First-principles data

## trigonal tungsten hemicarbide (No. 162), Mo-for-W substitution, 1 in 18
GGA-PBEsol results
electronic DOS in a window of about ±0.4 eV centered on the Fermi energy: 0.550 states/eV per atom

## cubic Co2Hf (No. 227)
LDA results
electronic DOS in a window of about ±0.4 eV centered on the Fermi energy: 1.278 states/eV per atom

## NiAs-type AlP (P63/mmc), Sn substituting for Al, 1 in 36
GGA-PBEsol results
electronic DOS in a window of about ±0.4 eV centered on the Fermi energy: 0.190 states/eV per atom

## IrGe4 (P3121)
SCAN results
electronic DOS in a window of about ±0.4 eV centered on the Fermi energy: 0.218 states/eV per atom

## cubic europium stannate (No. 227), S-for-O substitution (next to 4 Eu), 1 in 28
r²SCAN results
electronic DOS in a window of about ±0.4 eV centered on the Fermi energy: 0.226 states/eV per atom
electron spin polarization in an energy window around EF: 98.94 %
net spin magnetisation per cell: 48 Bohr magnetons
highest spin moment of any atom: 5.943 Bohr magnetons

## trigonal AgCo2Cu2 (No. 156), Zn-for-Co substitution (site 4 of 4), 25% Zn
optB88-vdW results
electronic DOS in a window of about ±0.4 eV centered on the Fermi energy: 0.601 states/eV per atom
electron spin polarization in an energy window around EF: -37.66 %
net spin magnetisation per cell: 4.526 Bohr magnetons
highest spin moment of any atom: 1.572 Bohr magnetons

## orthorhombic MoSe3TaTe (No. 25)
HSE results
remark: doubtful: the cell's symmetry or starting geometry may have kept it from a lower structure
electronic DOS in a window of about ±0.4 eV centered on the Fermi energy: 0.425 states/eV per atom

## monoclinic C3Cr2La2 (No. 12), Cu-for-Cr substitution, 1 in 8
LDA results
electronic DOS in a window of about ±0.4 eV centered on the Fermi energy: 0.661 states/eV per atom

## tetragonal AlGe2LaTi (No. 119), vanadium-for-Ti substitution, 1 in 5
LDA results
electronic DOS in a window of about ±0.4 eV centered on the Fermi energy: 0.820 states/eV per atom
electron spin polarization in an energy window around EF: 3.67 %
net spin magnetisation per cell: 1.21 Bohr magnetons
highest spin moment of any atom: 1.100 Bohr magnetons

## monoclinic CuGe4La2Pt (No. 5), K-for-La substitution (next to 4 Cu, 10 Ge and 1 Pt), 1 in 8
r²SCAN results
electronic DOS in a window of about ±0.4 eV centered on the Fermi energy: 0.337 states/eV per atom

## Ba2CoAgN (P4/mmm)
r²SCAN results
electronic DOS in a window of about ±0.4 eV centered on the Fermi energy: 0.469 states/eV per atom

## hexagonal AlAuHf (No. 187), neutral Al vacancy, 36-atom cell
r²SCAN results
remark: doubtful
electronic DOS in a window of about ±0.4 eV centered on the Fermi energy: 0.495 states/eV per atom

## tetragonal LuPd4 (No. 87)
r²SCAN+SOC results
electronic DOS in a window of about ±0.4 eV centered on the Fermi energy: 0.423 states/eV per atom

## GeNbTe4, neutral Te vacancy (next to 2 Nb and 3 Te) in a sheet, 36-atom cell
HSE results
remark: doubtful: the cells may differ in a second way, such as a distortion that only some of them made, so their differences needn't come from the stated change
electronic DOS in a window of about ±0.4 eV centered on the Fermi energy: 0.306 states/eV per atom

## hexagonal Al3MnSi2Y3 (No. 189), Sc-for-Y substitution, 1 in 9
GGA-PBEsol results
remark: not the ground state
electronic DOS in a window of about ±0.4 eV centered on the Fermi energy: 0.513 states/eV per atom
electron spin polarization in an energy window around EF: -43.55 %
net spin magnetisation per cell: 5.323 Bohr magnetons
highest spin moment of any atom: 2.083 Bohr magnetons

## MAX-phase CGaMo2, Ge-for-Ga substitution, 1 in 8
r²SCAN+D3(BJ) results
electronic DOS in a window of about ±0.4 eV centered on the Fermi energy: 0.535 states/eV per atom

## trigonal Al3AsN2 (No. 156), neutral N vacancy (site 1 of 4), 48-atom cell
r²SCAN results
electronic DOS in a window of about ±0.4 eV centered on the Fermi energy: 0.126 states/eV per atom

## cubic AlV3 (No. 223)
LDA results
electronic DOS in a window of about ±0.4 eV centered on the Fermi energy: 1.501 states/eV per atom
highest spin moment of any atom: 0.000 Bohr magnetons

## orthorhombic O4WY (No. 65), neutral W on the Y site, 24-atom cell
HSEsol+SOC results
electronic DOS in a window of about ±0.4 eV centered on the Fermi energy: 0.198 states/eV per atom

## hexagonal AuMg3 (No. 185)
HSE results
electronic DOS in a window of about ±0.4 eV centered on the Fermi energy: 0.267 states/eV per atom

## tetragonal Cu2Pd (No. 139)
r²SCAN results
electronic DOS in a window of about ±0.4 eV centered on the Fermi energy: 0.280 states/eV per atom

## Hf10PtSb5 (C2), neutral Sb vacancy (next to 10 Hf), 32-atom cell
r²SCAN+SOC results
electronic DOS in a window of about ±0.4 eV centered on the Fermi energy: 0.692 states/eV per atom

## tetragonal In2Ir5Sn5 (No. 107), Pb-for-In substitution, 1 in 6
HSE results
remark: doubtful: the average over energy may be far from the value at the Fermi level itself, and can even change the other way
electronic DOS in a window of about ±0.4 eV centered on the Fermi energy: 0.333 states/eV per atom

## tetragonal SnTa3 (No. 123), neutral Sn on the Ta site (site 1 of 2), 32-atom cell
mBEEF results
electronic DOS in a window of about ±0.4 eV centered on the Fermi energy: 0.662 states/eV per atom

## tetragonal C2Nb3 (No. 127)
GGA-PBEsol results
electronic DOS in a window of about ±0.4 eV centered on the Fermi energy: 0.446 states/eV per atom
VRH shear modulus G: 154.1 GPa
Young's modulus E in the Hill approximation: 390.2 GPa
elastic modulus C11: 487.8 GPa
elastic modulus C12: 185.0 GPa
elastic modulus C13: 174.0 GPa

## triclinic Cu3Nb2O8 (No. 2)
GGA-PBEsol results
remark: not the ground state; doubtful: two programs disagree under PBEsol
electronic DOS in a window of about ±0.4 eV centered on the Fermi energy: 0.295 states/eV per atom

## monoclinic BiCd4CsP2 (No. 12)
r²SCAN results
electronic DOS in a window of about ±0.4 eV centered on the Fermi energy: 0.106 states/eV per atom

## cubic CaPb3 (No. 221), neutral Ca on the Pb site, 32-atom cell
GGA-PBEsol results
remark: doubtful
electronic DOS in a window of about ±0.4 eV centered on the Fermi energy: 0.513 states/eV per atom

## orthorhombic O4TiW (No. 26)
r²SCAN+rVV10 results
electronic DOS in a window of about ±0.4 eV centered on the Fermi energy: 0.463 states/eV per atom

## tetragonal BaGe2Rh2 (No. 139), As-for-Ge substitution, 25% As
r²SCAN results
electronic DOS in a window of about ±0.4 eV centered on the Fermi energy: 0.380 states/eV per atom

## cubic CMn4 (No. 221), P-for-C substitution, 1 in 7
GGA-PBEsol results
remark: doubtful
electronic DOS in a window of about ±0.4 eV centered on the Fermi energy: 0.906 states/eV per atom
electron spin polarization in an energy window around EF: 40.51 %
net spin magnetisation per cell: 1.409 Bohr magnetons
highest spin moment of any atom: 3.333 Bohr magnetons

## triclinic Co3RhSb8 (No. 1)
GGA-PBEsol results
electronic DOS in a window of about ±0.4 eV centered on the Fermi energy: 0.265 states/eV per atom
energy of mixing ΔE_mix (reference states: RhSb2 and CoSb2, both in space group P21/c): 6.912 meV atom⁻¹